1. Tl3SbS3 (space group R3m), +2.25% uniaxial strain along [11-20]: DFT (PBEsol) lowest zone-center optical phonon frequency (negative if imaginary) 30.19 cm^-1
2. TiCo2Cu (space group P3m1): PW91 magnetic moment per atom 0.76 Bohr magnetons per atom